First-principles data

Q: What does DFT-r2SCAN give for N on Si's site with added H near the interface of nitrided SiO2 on 4H-SiC(11-20) (depth 2.3 Å in 4H-SiC, interface 1) (remark: one site in one model; a metastable level in HSE06; the passivant doesn't stay bonded at the defect; includes a wider rearrangement of the stack; its depth differs with its charge; the same calculation in HSE06 missed its lab check)?
A: The transition level above valence band of 4H-SiC (+2/+1) is 0.91 eV and the transition level above valence band of 4H-SiC (+1/0) is 0.27 eV.